When Zr3In2Al [P4/mmm] is calculated with SevenNet-0 (machine-learned potential) (remark: without LO-TO splitting), the highest zone-center phonon frequency is 276 cm⁻¹.

When MnFe2Ni [R-3m] is calculated with PBEsol (remark: doubtful; without LO-TO splitting), the highest zone-center phonon frequency is 272 cm⁻¹.

When TaRh [P4/nmm, no. 129] is calculated with SevenNet-0 (machine-learned potential) (remark: without LO-TO splitting), the highest zone-center phonon frequency is 215 cm⁻¹.

We ran MACE-MPA-0 (machine-learned potential) on dicalcium manganate (Ca$_{2}$MnO$_{4}$) [Pbam, no. 55] (remark: without LO-TO splitting) and found that its highest zone-center phonon frequency is 566 cm⁻¹.